GaSiTe (R-3m), at 600 K | r2SCAN+rVV10 | phonon thermal conductivity: 10 W/mK | κ_L (isotopically pure): 11 W/mK | lattice thermal conductivity at a crystallite size of 100 nm: 6.2 W/mK | phononic thermal diffusivity: 6.7 mm²/s | isochoric volumetric heat capacity: 1.52 MJ/(m³ K) | specific-heat-weighted anharmonic phonon linewidth in percent of frequency: 1.2